{"formula": "VMo2", "sg": "Cmcm", "case": "(010) surface, 13.0 Å film", "xc": "r2SCAN+D3(BJ)", "remark": "doubtful: the k-mesh, or the interpolation on it, may be too coarse", "electronic density of states near the Fermi level (within about 0.2 eV) [states/eV per atom]": 0.671}
{"formula": "titanium chromium carbide (TiCrC2)", "sg": "No. 194", "case": "neutral vacancy on the chromium sublattice (V(Cr)), 32-atom cell, chemical potentials of the pure elements", "xc": "HSE", "remark": "doubtful: it includes the strain energy of another functional's geometry", "E_f [eV]": 4.3}
{"formula": "Ga2SSe", "sg": "No. 160", "case": "neutral gallium antisite on the sulfur site (Ga(S)), calculated in a cell of 28 atoms", "xc": "rev-vdW-DF2", "remark": "doubtful: the moment doesn't fit the electron count, so bands are partly filled on this k-mesh", "net spin magnetisation per cell [μB]": 0.791, "highest spin moment of any atom [μB]": 0.114}
{"formula": "intermetallic U2Pt2In", "sg": "No. 136", "case": "(100) slab, 3.7 Å slab", "xc": "LDA", "net spin moment [μB per atom]": 0.6}
{"formula": "Yb2Ni4As3P", "sg": "Amm2", "xc": "GAM", "formation energy from the elements [eV per atom]": -0.5}
{"formula": "barium strontium tin antimonide (Ba2SrSn2Sb4)", "sg": "No. 12", "case": "germanium-on-antimony substitution (Ge(Sb)) (7-fold site), on 1 of 16 sublattice sites", "xc": "SG4", "electronic density of states near the Fermi level (within about 0.4 eV) [states/eV per atom]": 0.292}
{"formula": "Ti5Ga2Sn", "sg": "Fmmm", "case": "neutral Sn vacancy, 32-atom cell, from the pure elements", "xc": "r²SCAN", "remark": "doubtful: it includes the strain energy of another functional's geometry", "E_f [eV]": 3.5}
{"formula": "intermetallic YZn4Ga2", "sg": "No. 65", "xc": "PET-OMAD-S (machine-learned potential)", "mean atomic volume [Å³/atom]": 17}